an isolated pair of neutral Y and Zr atoms, lowest electronic state found, relative to the separate atoms; scalar-relativistic Hartree-Fock (remark: not checked against measurements); interatomic potential energy U(r) at r = 0.7 Å 778.7 eV; interatomic potential energy U(r) at r = 0.8 Å 493.1 eV; interatomic potential energy U(r) at r = 0.9 Å 318.7 eV; interatomic potential energy U(r) at r = 1 Å 208.6 eV; interatomic potential energy U(r) at r = 1.1 Å 137.6 eV; interatomic potential energy U(r) at r = 1.2 Å 90.62 eV
otherwise H-terminated Si(110), reaction AsH2* + H* → AsH* + H2(g) (elimination from an adsorbed fragment; the group's H leaves with the other site's H) at two bonded surface atoms (Si-AsH2 and Si-H), calculated in a cell of 1.25 square nanometers; rev-vdW-DF2//r²SCAN+rVV10 (remark: not checked against measurements; a spin crossing wasn't calculated; its electronic state is in doubt; the path's product lies well above the lowest); transition-state energy relative to the adsorbed products -0.07 eV
substitutional Cl_O in the a-Al2O3-based stack between Mo(110) electrodes, O excess 6.2 nm⁻², within the amorphous Al2O3 layer, d = 8.7 Å from the electrode's outermost plane, interface 1, 3 Al neighbours, 8.9×10¹³ cm^-2; LAK (remark: one site in one model); charge state q(EF = EF,electrode) 1 e; electrons donated by the defect to the electrode (Bader) 0.47; atoms-in-molecules (AIM) net charge on the chlorine atom -0.88 e
a-WO3 surface (4.1 OH nm⁻²) representing the native oxide of tungsten, reaction [C5H13O2Si]* + Ru(tmm)(CO)3 → [C5H13O2Si]Ru(tmm)(CO)2* + CO (Ru(tmm)(CO)3 = tricarbonyl(trimethylenemethane)ruthenium) at a full inhibitor layer of trimethoxy(propyl)silane (bound by Si(nPr)(OMe)3 + H* → SiC5H13O2* + CH4O; 2.0 per nm²), cell footprint 1.46 nm²; r²SCAN+rVV10 (remark: an unconfirmed saddle; one patch of a glass that a learned potential made); Ru–O distance between the reacting atoms in the transition state 2.67 Å; Ru–C distance between the reacting atoms in the transition state 2.70 Å
SiMe3(NMe2) adsorbed on amorphous SiO2 with 4.1 Si-CH3 per nm², molecular adsorption, coverage 0.69 nm⁻²; RPBE-D3//r²SCAN+rVV10 (remark: not checked against measurements; one small patch, and a learned potential made the glass); adsorption energy, negative when adsorption is favourable -0.65 eV
(21-30) 180° domain wall in wurtzite Ga0.630Sc0.370N, IDB* inversion domain boundary, kinks every 2½ unit cells, wall step by motion of these kinks, one realization of random disorder on 216 sites; HSE06 on r²SCAN+rVV10 geometries (remark: not checked against measurements); domain wall formation energy per unit area 210 mJ/m²
a-InGaZnO4 cooled at a rate of 270 × 10¹² K/s, O atom (of a hydroxyl; neighbours Zn at 2.03 Å (which has 4 O), In at 2.21 Å (6 O), In at 2.62 Å (6 O); H at 0.978 Å; 0.98 Å from the defect) at an O vacancy holding two H (charge +2; as one H on metal and a hydroxyl; the missing O was bonded to 1 In, 1 Ga and 2 Zn; nearest metals Ga at 1.8 Å, Zn at 2.1 Å, In at 2.3 Å, Zn at 2.5 Å and Zn at 3.3 Å); r2SCAN (remark: not checked against measurements; a learned potential made the glass; without the cell's charged background, about 0.2 eV higher per unit of positive charge; with the core hole its sign may differ); initial-state O 1s core-level binding energy shift relative to the O average in the defect-free film 0.38 eV; initial-state O 1s core-level shift (CLS) from the same atom's binding energy in the pristine structure 0.83 eV
hydroxylated bixbyite In2O3(111), with 3.4 bridging OH per nm², C atom (in C6H6N; bonded to H and 2 C; one of 5 alike) of the adsorbed product of the step OH* + aniline → NHPh* + H2O, coverage 0.56 per nm²; PBEsol ΔSCF on r²SCAN+rVV10 geometries (remark: the product may have lower forms); carbon 1s ionisation energy referred to the adsorbate-free surface's vacuum level after calibration against a single measured line 288.59 eV
hydroxylated wurtzite ZnO(0001), with 5.6 bridging OH per nm², surface O atom (bonded to Zn, and to Zr of the adsorbate; accepting an H bond from O; 0.5 Å above the adsorbate-free surface's top heavy atom) beside the adsorbed product of the step O-H* + Zr(NMe2)4 → O-Zr(NMe2)3* + HNMe2, coverage 0.92 per nm²; r²SCAN ΔSCF on r²SCAN+rVV10 geometries (remark: its lab check passed, but had no case like this; the slab has an unscreened polarization field; the slab's own field lowers the top's lines by roughly 0.2 eV against the substrate's; the product may have lower forms); oxygen 1s ionisation energy referred to the adsorbate-free surface's vacuum level after calibration against a single measured line 532.54 eV; O 1s chemical shift referenced to the substrate's own O 1s line -0.74 eV; initial-state O 1s chemical shift referenced to the substrate signal -0.82 eV
dication [Al(C2H7O7P2)(H2O)4]²⁺ in water, octahedral, singlet, ligand bound by 2 phosphoryl O, protonated at alcohol O and phosphoryl O ×3; ligand, in any protonation state: 1-hydroxyethane-1,1-diphosphonate; B3LYP-D4/C-PCM with no outer waters; r(O–H) for the most positive H 0.976 Å; ZPE correction 586.2 kJ/mol; coordination number of aluminum 6
CH3CNHCH3(ads) → CH3CNHCH2(ads) + H(ads) on the Ru(0001) surface; harmonic transition-state theory on optB88-vdW//rev-vdW-DF2 (remark: the same calculation in rev-vdW-DF2 missed its lab check on barriers); log10 of the forward rate constant in s⁻¹ at 200 °C 4.9; log10 of the forward rate constant in s⁻¹ at 300 °C 6.2; log10 of the forward rate constant in s⁻¹ at 400 °C 7.2; log10 of the reverse rate constant in s⁻¹ at 300 °C, per site at unit coverages 5.7
vanadium disilicide (space group P6222, #180), (10-11) slab, outer planes as cut: VSi/V/VSi/Si at depths of 0.0/0.6/1.1/1.7 Å; r²SCAN+rVV10//rev-vdW-DF2 (remark: not checked against measurements); work function 4.17 eV; vs measured: VSi2 (P6222): work function 3.2 eV (298 K)